- SrGa2H2 (P-3m1): GGA-PBEsol density of states within about 0.2 eV of the Fermi level 0.048 states/eV per atom
- Ruddlesden-Popper Sr2MnO4: GGA-PBEsol (remark: not the ground state; doubtful) density of states within about 0.2 eV of the Fermi level 0.088 states/eV per atom, spin polarisation near the Fermi level 98.30 %
- CoNi2Si6 (I4/mmm): r2SCAN+rVV10 density of states within about 0.2 eV of the Fermi level 0.136 states/eV per atom
- La2MoN2O2 (P-6m2): revPBE density of states within about 0.2 eV of the Fermi level 0.226 states/eV per atom, spin polarisation near the Fermi level -39.63 %, largest spin moment on one atom 0.981 μB
- zinc(II) oxide (P4/nmm): r2SCAN+rVV10 (remark: doubtful) density of states within about 0.2 eV of the Fermi level 0.025 states/eV per atom
- PbIrPAs (P3m1), (0001) plane strained biaxially by +1%: GGA-PBEsol density of states within about 0.2 eV of the Fermi level 0.461 states/eV per atom, mean Fermi velocity 6.027 10⁵ m/s, energy relative to the unstrained cell 2.195 meV/atom, mean in-plane stress, positive in tension 1.464 GPa
- VNbO4 (I-4m2), (001) plane strained biaxially by +1%: GGA-PBEsol density of states within about 0.2 eV of the Fermi level 0.633 states/eV per atom, spin polarisation near the Fermi level 90.66 %, largest spin moment on one atom 1.634 μB, energy relative to the unstrained cell 2.295 meV/atom, mean in-plane stress, positive in tension 2.475 GPa
- MoSn2S6 (C2/m), -1% axial strain in the [100] direction: rev-vdW-DF2 density of states within about 0.2 eV of the Fermi level 0.455 states/eV per atom, spin polarisation near the Fermi level 42.80 %, largest spin moment on one atom 0.537 μB, energy relative to the unstrained cell 0.894 meV/atom, uniaxial stress, positive in tension -1.246 GPa